formula & theory & remark & thermochemical threshold at 0 K [eV] \\
\hline
process CoClBr2(g) + e⁻ → CoBr2(g) + Cl⁺(g) + 2e⁻ & ωB97M-V//ωB97X-D3(BJ) & not checked against measurements & 14.64 \\
gas-phase ion-pair formation e⁻ + Hf(NMe2)3(OiPr) → Hf(NMe2)3⁺ + OiPr⁻ + e⁻ & PBE0-D3(BJ)//ωB97X-D3(BJ) & not checked against measurements & 8.78 \\